Simulation summary

Within r²SCAN+rVV10 with HSE06 band edges, cubic InAs(110) covered by cubic CaO(100) is found to have a valence band step from the substrate to the film of -1.94 eV and a conduction band step from the substrate to the film of 3.08 eV. Within r²SCAN+rVV10 with HSE06 band edges, SiC(110) (F$\bar{4}$3m) covered by rhombohedral KDyS$_{2}$(10$\bar{1}$4) (remark: 4f levels left out) is found to have a valence band step from the substrate to the film of -0.719 eV and a conduction band step from the substrate to the film of 0.219 eV. Within r²SCAN+rVV10 with HSE06 band edges, monoclinic ScAl$_{3}$N$_{4}$(010) [wurtzite (11-20)] covered by cubic CdS(110) is found to have a valence band step from the substrate to the film of 0.402 eV and a conduction band step from the substrate to the film of -2.53 eV. Within r²SCAN+rVV10 with HSE06 band edges, hexagonal WSe$_{2}$(0001) covered by zinc-blende AlSb(111)B is found to have a valence band step from the substrate to the film of 0.813 eV and a conduction band step from the substrate to the film of 0.952 eV. Within r²SCAN+rVV10 with HSE06 band edges, I4/mmm La2O2Te(103) on R-3m NaLuS2(10-14), fit 2 is found to have a valence band step from the substrate to the film of 1.11 eV and a conduction band step from the substrate to the film of 0.484 eV. cubic Si(111) covered by tetragonal ScVO$_{4}$(101), coincidence cell 2 was studied in r²SCAN+rVV10 with HSE06 band edges, where its valence band step from the substrate to the film equals -3.32 eV and its conduction band step from the substrate to the film equals -0.298 eV. Within r²SCAN+rVV10 with HSE06 band edges, F-43m SiC(110) on Fm-3m CaO(100) is found to have a valence band step from the substrate to the film of 1.52 eV and a conduction band step from the substrate to the film of -1.57 eV. tetragonal ZnSnAs$_{2}$(101) covered by tetragonal Ba$_{2}$ZrO$_{4}$(110), coincidence cell 2 was studied in r²SCAN+rVV10 with HSE06 band edges, where its valence band step from the substrate to the film equals -2.12 eV and its conduction band step from the substrate to the film equals 1.84 eV. trigonal SiO$_{2}$(10$\bar{1}$0) covered by HfO$_{2}$(010) (Pbca) was studied in r²SCAN+rVV10 with HSE06 band edges, where its valence band step from the substrate to the film equals 0.515 eV and its conduction band step from the substrate to the film equals -1.34 eV. cubic AlAs(110) covered by tetragonal CuInS$_{2}$(110) was studied in r²SCAN+rVV10 with HSE06 band edges, where its valence band step from the substrate to the film equals -0.0969 eV and its conduction band step from the substrate to the film equals -0.888 eV. Within r²SCAN+rVV10 with HSE06 band edges, P21/c Ca3WO6(001) on I4/mcm SrS2(112) is found to have a valence band step from the substrate to the film of -2.65 eV and a conduction band step from the substrate to the film of -0.409 eV. Within r²SCAN+rVV10 with HSE06 band edges, cubic PbTe(100) covered by trigonal ZrS$_{2}$(0001) is found to have a valence band step from the substrate to the film of -1.47 eV and a conduction band step from the substrate to the film of -0.180 eV. tetragonal InGaSb$_{2}$(112) [zincblende (110)] covered by trigonal MgCl$_{2}$(0001) was studied in r²SCAN+rVV10 with HSE06 band edges, where its valence band step from the substrate to the film equals -4.53 eV and its conduction band step from the substrate to the film equals 2.36 eV. Within r²SCAN+rVV10 with HSE06 band edges, TiO$_{2}$(100) (P4$_{2}$/mnm) covered by trigonal MgCl$_{2}$(0001) is found to have a valence band step from the substrate to the film of -0.666 eV and a conduction band step from the substrate to the film of 2.96 eV. Within r²SCAN+rVV10 with HSE06 band edges, sillenite Bi$_{12}$GeO$_{20}$(100) covered by tetragonal AgTaF$_{6}$(001) is found to have a valence band step from the substrate to the film of -1.01 eV and a conduction band step from the substrate to the film of 0.821 eV. Within r²SCAN+rVV10 with HSE06 band edges, hexagonal LiO(10$\bar{1}$2) covered by zircon-type ZrSiO$_{4}$(110) is found to have a valence band step from the substrate to the film of -1.32 eV and a conduction band step from the substrate to the film of 0.805 eV. P63mc ZnO(10-10) on C2/m As2Te3(100) was studied in r²SCAN+rVV10 with HSE06 band edges, where its valence band step from the substrate to the film equals -1.51 eV and its conduction band step from the substrate to the film equals 0.351 eV. Within r²SCAN+rVV10 with HSE06 band edges, Pa-3 SrN2O6(111) on P-6m2 InSe(0001) is found to have a valence band step from the substrate to the film of -4.22 eV and a conduction band step from the substrate to the film of 0.456 eV. P63mc InN(10-10) on Pnma LaInO3(110) was studied in r²SCAN+rVV10 with HSE06 band edges, where its valence band step from the substrate to the film equals 1.42 eV and its conduction band step from the substrate to the film equals -2.25 eV. rhombohedral Al$_{2}$O$_{3}$(11$\bar{2}$3) covered by orthorhombic MoO$_{3}$(100) was studied in r²SCAN+rVV10 with HSE06 band edges, where its valence band step from the substrate to the film equals -1.34 eV and its conduction band step from the substrate to the film equals -6.33 eV. hexagonal WSe$_{2}$(0001) covered by tetragonal Ba$_{2}$ZrO$_{4}$(001) was studied in r²SCAN+rVV10 with HSE06 band edges, where its valence band step from the substrate to the film equals -0.0513 eV and its conduction band step from the substrate to the film equals 3.14 eV. Within r²SCAN+rVV10 with HSE06 band edges, F-43m Li2AgSb(110) on Fd-3m Si(110), fit 3 is found to have a valence band step from the substrate to the film of 0.933 eV and a conduction band step from the substrate to the film of 0.482 eV. Within r²SCAN+rVV10 with HSE06 band edges, PbFCl-type BaHBr(001) covered by monoclinic CuNbO$_{3}$(110) is found to have a valence band step from the substrate to the film of -0.389 eV and a conduction band step from the substrate to the film of -2.23 eV. tetragonal CuInS$_{2}$(110) covered by orthorhombic Sb$_{2}$Se$_{3}$(100) was studied in r²SCAN+rVV10 with HSE06 band edges, where its valence band step from the substrate to the film equals -0.378 eV and its conduction band step from the substrate to the film equals -0.225 eV. Within r²SCAN+rVV10 with HSE06 band edges, cubic Si(110) covered by chalcopyrite AgInTe$_{2}$(110) is found to have a valence band step from the substrate to the film of -0.286 eV and a conduction band step from the substrate to the film of -0.604 eV. vacancy-ordered double perovskite Cs$_{2}$ZrCl$_{6}$(110) covered by tetragonal ZnSnAs$_{2}$(110) was studied in r²SCAN+rVV10 with HSE06 band edges, where its valence band step from the substrate to the film equals 3.08 eV and its conduction band step from the substrate to the film equals -1.20 eV. Within r²SCAN+rVV10 with HSE06 band edges, tetragonal SnO$_{2}$(101) covered by orthorhombic As$_{2}$SO$_{6}$(001) is found to have a valence band step from the substrate to the film of 1.02 eV and a conduction band step from the substrate to the film of 3.89 eV. trigonal InSiTe$_{3}$(0001) covered by tetragonal KN$_{3}$(100) was studied in r²SCAN+rVV10 with HSE06 band edges, where its valence band step from the substrate to the film equals -0.909 eV and its conduction band step from the substrate to the film equals 3.74 eV. Within r²SCAN+rVV10 with HSE06 band edges, tetragonal CuGaS$_{2}$(101) covered by cubic ScF$_{3}$(110) is found to have a valence band step from the substrate to the film of -5.40 eV and a conduction band step from the substrate to the film of 1.21 eV. Within r²SCAN+rVV10 with HSE06 band edges, hexagonal MoTe$_{2}$(0001) covered by trigonal PtS$_{2}$(0001) is found to have a valence band step from the substrate to the film of -0.451 eV and a conduction band step from the substrate to the film of -0.460 eV. Pm-3m RbCaF3(110) on Cc Cu2GeSe3(010) was studied in r²SCAN+rVV10 with HSE06 band edges, where its valence band step from the substrate to the film equals -5.65 eV and its conduction band step from the substrate to the film equals 2.58 eV. Within r²SCAN+rVV10 with HSE06 band edges, cubic Rb$_{2}$TeCl$_{6}$(110) covered by cubic BeSe(110) is found to have a valence band step from the substrate to the film of 1.97 eV and a conduction band step from the substrate to the film of 2.23 eV.